DFT results

ferroelectric orthorhombic hafnium oxide, N_O defect, in its lowest form at each charge by DFT-r2SCAN (remark: its two charges lie on unlike sites or axes; not checked against measurements) -> acceptor level (0/−) above E_v 1.22 eV, pressure derivative of the (0/-1) level position above the valence-band maximum 6 meV/GPa, d[E_C − ε(0/-1)]/dP 5 meV/GPa
AlSb (F-43m), Si on Al's site by DFT-HSE06 (remark: spin-orbit coupling matters here, and is left out; a charge may not be stable; this method missed its lab check) -> donor level (+/0) above E_v 1.42 eV, donor level (+/0) below E_c 0.33 eV, acceptor level (0/−) above E_v 1.54 eV, acceptor level (0/−) below E_c 0.21 eV
Mo adatom defect in free-standing monolayer h-BN by DFT-HSE06 (remark: the electrons may not be bound; such values missed their lab check) -> acceptor level (0/−) above E_v 5.73 eV, vacuum-referenced (0/-1) charge transition level -0.84 eV
aluminum nitride, V_N defect, net spin 0 μB at charge +1 and 1 μB at charge 0 by HISS (remark: this method missed its lab check) -> donor level (+/0) above E_v 4.83 eV, donor level (+/0) below E_c 1.79 eV
zinc blende SiGe (F-43m, cubic), Tc_Si defect, an ordered alloy, net spin 2 μB at charge +1 and 1 μB at charge 0 by DFT-r2SCAN (remark: one charge would lose its carrier to a band; this method missed its lab check) -> donor level (+/0) above E_v -0.10 eV, donor level (+/0) below E_c 0.87 eV
Ge1 Si3 (P-4m2, tetragonal), F_Ge defect, an ordered alloy by DD-RSH-CAM (remark: this method missed its lab check) -> donor level (+/0) above E_v 0.27 eV, donor level (+/0) below E_c 0.62 eV, acceptor level (0/−) above E_v 0.75 eV, acceptor level (0/−) below E_c 0.14 eV
an adatom of In on free-standing monolayer 1T-SnS2 by r2SCAN+rVV10 with spin–orbit coupling (remark: such values missed their lab check) -> double donor level (2+/+) above E_v -0.63 eV, double donor level (2+/+) below E_c 2.59 eV, vacuum-referenced (+2/+1) charge transition level -7.74 eV
rutile (titanium dioxide), Co_i defect by G0W0@r2SCAN + r2SCAN relaxation energies (remark: a lower state may be missing; less sure for a partly filled d or f shell; the host's gap is unsure; not converged with the cell's size; not checked against measurements) -> transition level (4+/3+) above E_v 0.40 eV, triple donor level (3+/2+) above E_v 2.20 eV
Se-substitutional C in freestanding ML 1T-HfSe2 by DFT-HSE06 (remark: a shallow level, mostly set by the cell's size; depends on the cell's size; one charge is never the lowest in HSE06 (negative U); such values missed their lab check) -> double acceptor level (−/2−) above E_v 0.51 eV, double acceptor level (−/2−) below E_c 0.85 eV, vacuum-referenced (-1/-2) charge transition level -5.62 eV
beta-silicon nitride, Cr_Si defect, in its lowest form at each charge by DD-r2SCAN (remark: not checked against measurements) -> acceptor level (0/−) above E_v 2.92 eV, pressure derivative of the (0/-1) level position above the valence-band maximum 19 meV/GPa, d[E_C − ε(0/-1)]/dP -5 meV/GPa
cubic ceria, F_O defect by DFT-HSE06 (remark: r2SCAN misplaces the host's 4f levels; the host's gap may be too narrow; this method missed its lab check) -> donor level (+/0) above E_v 2.99 eV, donor level (+/0) below E_c 0.64 eV
monoclinic zirconia (P21/c, monoclinic), Os_Zr defect, in its lowest form at each charge by DFT-r2SCAN (remark: not checked against measurements) -> acceptor level (0/−) above E_v 2.88 eV, pressure derivative of the (0/-1) level position above the valence-band maximum 12 meV/GPa, d[E_C − ε(0/-1)]/dP -11 meV/GPa
S on Ti's site in free-standing monolayer TiS3 by r2SCAN+rVV10 with spin–orbit coupling (remark: such values missed their lab check) -> donor level (+/0) above E_v -0.31 eV, donor level (+/0) below E_c 0.83 eV, vacuum-referenced (+1/0) charge transition level -5.90 eV, acceptor level (0/−) above E_v 1.27 eV, acceptor level (0/−) below E_c -0.75 eV, vacuum-referenced (0/-1) charge transition level -4.32 eV
gallium nitride, K_Ga defect, net spin 1 μB at charge +1 and 2 μB at charge 0 by HISS (remark: the spin is unsure; may be a broken-symmetry spin state; this method missed its lab check) -> donor level (+/0) above E_v 1.15 eV, donor level (+/0) below E_c 2.91 eV
Au on Mo's site in free-standing monolayer 2H-MoS2 by dielectric-dependent range-separated hybrid r2SCAN (remark: such values missed their lab check) -> double donor level (2+/+) above E_v -0.16 eV, double donor level (2+/+) below E_c 2.92 eV, vacuum-referenced (+2/+1) charge transition level -6.82 eV, donor level (+/0) above E_v 0.93 eV, donor level (+/0) below E_c 1.83 eV, vacuum-referenced (+1/0) charge transition level -5.73 eV
Tl interstitial in a-Si3N4, mean over cells' lowest sites by r2SCAN+rVV10 on r2SCAN geometries (remark: not checked against measurements; a learned potential made the glass; charge or spin leaves the guest in some cells; the guest binds to a flaw of the glass in some cells; inside a band) -> triple donor level (3+/2+) above E_v -0.33 eV
Se-substitutional C in freestanding ML 1T-PtSe2 by DFT-HSE06 (remark: such values missed their lab check) -> donor level (+/0) above E_v -0.16 eV, donor level (+/0) below E_c 2.14 eV, vacuum-referenced (+1/0) charge transition level -6.30 eV
in-layer S interstitial in free-standing 2H Janus MoSSe monolayer by dielectric-dependent range-separated hybrid r2SCAN (remark: the same atoms are lower as another defect; such values missed their lab check) -> double donor level (2+/+) above E_v 0.12 eV, double donor level (2+/+) below E_c 2.47 eV, vacuum-referenced (+2/+1) charge transition level -6.21 eV, donor level (+/0) above E_v 0.84 eV, donor level (+/0) below E_c 1.75 eV, vacuum-referenced (+1/0) charge transition level -5.49 eV
4H-silicon carbide, O_C defect, on the quasi-cubic site of C, net spin 1 μB at charge +1 and 0 μB at charge 0, in a metastable form at charge +1 by HISS (remark: this method missed its lab check) -> donor level (+/0) above E_v 2.68 eV, donor level (+/0) below E_c 1.01 eV
HZO (P21, monoclinic), Si_O defect, an ordered alloy, on the 2a site with 2 Zr + 1 Hf + 1 O neighbours at a mean 2.21 Å by DFT-HSE06 (remark: an unsure finite-size correction; the host's gap may be too narrow) -> transition level (6+/2+) above E_v 3.57 eV, transition level (6+/2+) below E_c 2.17 eV
O-for-Se substitution in suspended single-layer GeSe with puckered (phosphorene-like) structure by r2SCAN+rVV10 (remark: one charge is never the lowest in HSE06 (negative U); such values missed their lab check) -> acceptor level (0/−) above E_v 1.78 eV, acceptor level (0/−) below E_c -0.17 eV, vacuum-referenced (0/-1) charge transition level -3.21 eV
Zr-substitutional Re in freestanding ML 1T-ZrSe2 by rev-vdW-DF2 (remark: such values missed their lab check) -> acceptor level (0/−) above E_v 0.37 eV, acceptor level (0/−) below E_c 0.09 eV, vacuum-referenced (0/-1) charge transition level -5.39 eV, double acceptor level (−/2−) above E_v 0.70 eV, double acceptor level (−/2−) below E_c -0.24 eV, vacuum-referenced (-1/-2) charge transition level -5.07 eV
magnesium oxide, C_O defect by DD-RSH-CAM (remark: an unsure finite-size correction; the carriers may be the host's own; a charge may not be stable; the host's gap may be too wide) -> transition level (6+/4+) above E_v 1.76 eV, transition level (6+/4+) below E_c 6.76 eV
zircon-type hafnium silicate, Al_Si defect, net spin 2 μB at charge +1 and 1 μB at charge 0 by DD-r2SCAN (remark: the same atoms are lower as another defect) -> donor level (+/0) above E_v 0.98 eV, donor level (+/0) below E_c 7.60 eV
zinc blende cadmium sulfide (F-43m, cubic), Ti_Cd defect by r2SCAN with HSE06 band edges (remark: less sure for a partly filled d or f shell; this method missed its lab check) -> double donor level (2+/+) above E_v 1.17 eV, double donor level (2+/+) below E_c 0.93 eV, donor level (+/0) above E_v 2.00 eV, donor level (+/0) below E_c 0.11 eV
germanium, C_Ge–H_i, net spin 1 μB at charge 0 and 0 μB at charge -1, in a metastable form at charge -1 by DFT-HSE06 -> acceptor level (0/−) above E_v 0.59 eV, acceptor level (0/−) below E_c 0.20 eV
Ga_S point defect in suspended monolayer GaS by dielectric-dependent range-separated hybrid r2SCAN (remark: the same atoms are lower as another defect; such values missed their lab check) -> donor level (+/0) above E_v 1.28 eV, donor level (+/0) below E_c 3.01 eV, vacuum-referenced (+1/0) charge transition level -6.05 eV
zinc-blende AlAs (F-43m), La on Al's site by DD-RSH-CAM (remark: less sure for a partly filled d or f shell) -> donor level (+/0) above E_v 0.50 eV, donor level (+/0) below E_c 1.74 eV
zinc oxide, P_O defect, in its lowest form at each charge by DD-r2SCAN (remark: not checked against measurements) -> acceptor level (0/−) above E_v 2.28 eV, pressure derivative of the (0/-1) level position above the valence-band maximum -2 meV/GPa, d[E_C − ε(0/-1)]/dP 17 meV/GPa; vs lab value: ZnO (P63mc): defect level above the valence band = 127 meV, or 0.127 eV (for P, acceptor, photoluminescence)
gallium arsenide, Rh_Ga defect by r2SCAN with HSE06 band edges (remark: spin-orbit coupling matters here, and is left out; less sure for a partly filled d or f shell; a charge may not be stable) -> double acceptor level (−/2−) above E_v 1.34 eV, double acceptor level (−/2−) below E_c 0.02 eV
interstitial O in amorphous In-Ga-Zn-O with an In:Ga:Zn atomic ratio of 3:1:2, at a site where it rests at charge 0 as a peroxide ion, with O bonded to Ga at 1.92 Å, Zn at 1.98 Å, and O bonded to Ga at 2.02 Å, Ga at 2.09 Å by DFT-r2SCAN (remark: a learned potential made the glass; not checked against measurements, and a related check on crystals missed; one site in one model) -> transition level (0/2−) above E_v 0.62 eV
single-atom H adsorbate on free-standing penta-PdS2 monolayer by DFT-HSE06 (remark: such values missed their lab check) -> donor level (+/0) above E_v 0.93 eV, donor level (+/0) below E_c 1.26 eV, vacuum-referenced (+1/0) charge transition level -5.27 eV, acceptor level (0/−) above E_v 1.47 eV, acceptor level (0/−) below E_c 0.72 eV, vacuum-referenced (0/-1) charge transition level -4.73 eV